[r²SCAN+rVV10, without spin-orbit coupling, averaged at 300 K, over all directions] Mg₄MnO₅ [I4/m]: average hole effective mass = 3.15 m_e
[HSE] Mg₃Se₂Te₄Zn₃ [P4̄m2]: total magnetic moment per atom = 0.00 μB/atom
[r²SCAN+rVV10] HNOW(011̄3) surface [P3m1] (remark: may be polar): γ_surf = 1.91 J m-2
[r²SCAN+U] AsBMo₇O₄₈Si₁₅ [P1]: modulus of rigidity = 62 GPa, Young's modulus = 158 GPa